Calculated properties

| compound | symmetry | case | functional | remark | result |
|---|---|---|---|---|---|
| MgWO4 | I4_1/a | - | LDA | doubtful | hole effective mass (harmonic mean over directions) 1.752 m₀ |
| RbK2ScCl6 | R-3 | +0.5% uniaxial strain along [11-20] | DD-PBE0 | - | calculated Eg 8.19 eV |
| ordered Si0.5Sn0.5 | Pmna | - | vdW-DF-cx | - | average volume per atom 26.5 Å³/atom |
| SrMn2Sb2 | P-3m1 | - | PBEsol | not the ground state | wavenumber of the lowest-lying optical phonon at the Brillouin zone centre (negative if imaginary) 30.87 1/cm |
| ReWSe3Te | P3m1 | - | r2SCAN+D3(BJ) | without LO-TO splitting | highest phonon wavenumber at q = 0 (without LO–TO splitting) 304 1/cm |
| ordered TaSb0.25As1.75 | P1 | - | r2SCAN | - | avg. distance from Sb to its 5 NNs 2.759 Å |
| zinc-blende CdSe | F-43m | +1.5% uniaxial strain along [110] | r2SCAN | - | total energy per atom referenced to zero strain 0.866 meV atom⁻¹; longitudinal stress in uniaxial tension (+) or compression (−) 0.640 GPa |
| FeOsC8O8 | C2/m | - | rVV10 | - | hole effective mass (harmonic mean over directions) 2.369 m₀; ω_max(Γ) of the simulation cell 2093 1/cm; ΔH_mix relative to OsC4O4 (Ibam) and FeC4O4 (Ibam) 0.303 meV atom⁻¹ |
| Mg2HgZn2Te5 | R3m | at 0.5 GPa | PBEsol | without LO-TO splitting | highest phonon wavenumber at q = 0 (without LO–TO splitting) 285 1/cm |
| RbLiCaTe2 | I-4m2 | - | optPBE-vdW | - | average volume per atom 37.2 Å³/atom |
| ZnGeO3 | Pmma | - | HSE06 | - | calculated direct band gap 2.923 eV |
| ordered Cd0.5Hg0.5S0.875Se0.125 | P3m1 | - | r2SCAN | - | average volume per atom 26.1 Å³/atom |